DFT-r2SCAN run on VMo7 [P4/mmm] finished: spectral width of the indefinite-permittivity range = 0.00 eV, average interband dielectric loss factor ε″ over the 800–2500 nm band = 27
DFT-r2SCAN run on La2Au3Al [Pmm2] finished: spectral width of the indefinite-permittivity range = 0.00 eV, average interband dielectric loss factor ε″ over the 800–2500 nm band = 45
DFT-r2SCAN run on Rh5Ga2Al [Pbam] finished: spectral width of the indefinite-permittivity range = 0.00 eV, average interband dielectric loss factor ε″ over the 800–2500 nm band = 53
DFT-r2SCAN run on BaNiSn2Ge [I4mm] finished: spectral width of the indefinite-permittivity range = 0.00 eV, average interband dielectric loss factor ε″ over the 800–2500 nm band = 32